[DFT (PBEsol)] wurtzite ZnO with Cd on 25% of the cation sites, (0001) film at +3% biaxial strain, one quasi-random Zn36Cd12O48 cell (remark: not checked against measurements; the gap is narrow, which makes responses unsure): static permittivity perpendicular to c (at fixed strain) = 12.46, static permittivity along c (at fixed strain) = 13.41
[HSE06 (relaxed in HSE06)] holes self-trapped as a peroxide in the +2 charge state in amorphous gallium zinc oxide (Ga:Zn atomic ratio 1:2), on atoms no more than a few Å from an O site at the VB top that originally had 1.86 Å, 1.87 Å and 1.87 Å bonds to Zn (remark: a learned potential made the glass; not checked against measurements, and a related check on crystals missed; one site in one model; the holes would rather be in the valence band): transition level below conduction band (+2/+1) = 2.72 eV, transition level above valence band (+2/+1) = -0.13 eV
[r2SCAN meta-GGA] H interstitial in amorphous In-Zn-O (In:Zn = 1:2), EF at the CBM, referenced to ½H2 (remark: a learned potential made the glass; not checked against measurements): standard deviation over samples of the formation energy at the most stable site (charge +1) = 0.15 eV, standard deviation over samples of the formation energy at the most stable site (charge -1, counting only the hydride at -1) = 0.13 eV
[r2SCAN + T-matrix and Boltzmann transport] wurtzite GaN [P6_3mc], Ga vacancy, net charge -3 per defect, number density 1 x 10^20/cm^3, scattering by free charge carriers excluded (remark: this method missed its lab check on dopants that give free carriers; the defect's scattering is probably a little low; a lower structure may have been missed; this charge state may not be the stable one): lattice thermal conductivity at 300 K (perpendicular to c) = 89.9 W/(m K), lattice thermal conductivity at 300 K (along c) = 87.3 W/(m K)
[r2SCAN meta-GGA] low-density a-InGaZnO4 model with ρ = 5.24 g·cm⁻³, In atom (bonded to 5 O; to 6 O without the defect; 2.06 Å from the defect) at an O vacancy holding one H (charge -1; as H on metal; the missing O was bonded to 2 In and 2 Zn; nearest metals In at 1.7 Å, Zn at 1.8 Å, In at 2.1 Å, Zn at 2.3 Å and Ga at 3.4 Å) (remark: not checked against measurements; a learned potential made the glass; it may ionize in a larger cell; metals trap two of the electrons, and in HSE06 such forms are almost never as stable as charge +1; without the cell's charged background, about 0.2 eV higher per unit of positive charge; with the core hole its sign may differ): initial-state In 1s binding-energy shift (relative to its element's mean in the defect-free film) = -0.23 eV, initial-state In 1s binding-energy shift (relative to the same atom without the defect) = 0.34 eV
[rev-vdW-DF2//r2SCAN+rVV10] amorphous Al2O3 with 7.2 F per nm², etch step *AlF2 + *O + HF(g) + H2O(g) → *AlF2-F + *O-H + H2O(g) (HF splitting its H-F bond over AlF2 and O, with H2O as the proton's relay), at a site with one Al that starts bonded to F at 1.65, F at 1.72, O at 1.79 and O at 1.82 Å, 1.11 nm² cell (remark: not checked against measurements; a higher saddle may lie on the way; one patch of a glass that a learned potential made; one site of one small amorphous model; other bonds change too; the barrier may be largely the molecule's release from another site; the saddle covers only a later part of the step; the saddle covers only part of the step; the surface is metastable, as it has a lower form): reverse barrier (from an intermediate) = 0.44 eV
[RPBE ΔSCF on r2SCAN+rVV10 geometries] bare RuAl(110) surface, surface Ru atom (bonded to 6 Al and 4 Ru, and to Ti of the adsorbate; 0.1 Å below the adsorbate-free surface's top heavy atom) beside intact adsorbed TiBr4, surface coverage 1.00 nm⁻² (remark: its lab check passed, but had no case like this; partly dissociated, with a bond stretched by over 18%; at best metastable, as a reacted form is lower): core-level Ru 3d5/2 binding-energy shift (relative to the substrate's own line) = 0.48 eV
[transition-state theory on HSE06-D3(BJ)//r2SCAN+rVV10] amorphous SiO2 with 4.1 OH per nm², RuO4 adsorbed on a full inhibitor layer of methanesulfonic acid (bound by MeSO3H + OH* → CH3SO3* + H2O; 3.4 per nm²), 1.45 nm² cell, gas at 10 Pa (remark: not checked against measurements; one patch of a glass that a learned potential made; the slab has a lower form; with estimated vibrations): log10 of the equilibrium fractional coverage by the intact molecule, ignoring reactions (250 °C) = -6.7
[scalar-relativistic r2SCAN] single gas-phase pair of neutral He and W atoms, spin treatment: unrestricted, state: lowest found: net number of unpaired spins (1.1 Å apart) = 4, net number of unpaired spins (1.2 Å apart) = 4, net number of unpaired spins (1.3 Å apart) = 4, net number of unpaired spins (1.4 Å apart) = 4, net number of unpaired spins (1.5 Å apart) = 4, net number of unpaired spins (1.6 Å apart) = 6
[r2SCAN+rVV10//rev-vdW-DF2] the reaction AlCl3* → AlCl2* + Cl* on Al/Ir-terminated IrAl(110) (remark: the same calculation in rev-vdW-DF2 missed its lab check; the saddle is mainly another motion than the bond's breaking): activation barrier from the adsorbed reactant = 0.16 eV, energy of the transition state relative to the gas-phase reactant = -2.14 eV
[r2SCAN+rVV10] single W atom on freestanding 1H-WS2 monolayer with an S divacancy formed by removing the top and bottom S atoms of one column, at its adsorption site: Bader charge of W = 0.34 e, Hirshfeld moment of W = 0.00 μB, net spin moment = 0 μB, shortest W-W distance = 2.42 Å, shortest W-S distance = 2.58 Å
[HSE06 on r2SCAN geometries] amorphous In-Ga-Zn-O (In:Ga:Zn = 1:2:1), O atom (neighbours Ga at 1.83 Å (which has 4 O), Zn at 1.95 Å (4 O), In at 2.21 Å (6 O), Zn at 2.26 Å (4 O); 2.95 Å from the defect) at an O vacancy (charge 0; the missing O was bonded to 1 In, 1 Ga and 1 Zn; nearest metals Ga at 1.6 Å, Zn at 1.8 Å, In at 2.0 Å, Zn at 3.4 Å and Ga at 3.5 Å) (remark: such values missed their lab check; a learned potential made the glass): quadrupole coupling C_Q of ¹⁷O = 2.60 MHz, field-gradient asymmetry η = 0.81